DFT results

Task: estimate the DFT (PBEsol) result for an individual Na atom on the (111) surface of Cu (remark: the same calculation in r2SCAN+rVV10 missed its lab check on barriers; a barrier under about 0.01 eV isn't resolved).
Answer: hopping diffusion barrier E_hop along the lowest-barrier direction 0.006 eV

Q: What does DFT (PBEsol) give for an isolated Au adatom on Pt(111) under 1.5% biaxial tensile strain (remark: not checked against measurements)?
A: The hopping diffusion barrier E_hop along the lowest-barrier direction is 0.236 eV.